adsorbate-free β-Ga₂O₃(010), surface Ga atom (bonded to 3 O, and to O of the adsorbate; 0.4 Å below the adsorbate-free surface's top heavy atom) beside intact adsorbed acetic acid, coverage 0.73 per nm² / r²SCAN on r²SCAN+rVV10 geometries (remark: the surface is metastable, as it has a lower form; at best metastable, as a reacted form is lower; a bond of the surface opens) / net Bader charge of the gallium atom in the ground state: 1.88 e / Q_Bader of Ga (final state, incl. core-hole charge): 2.25 e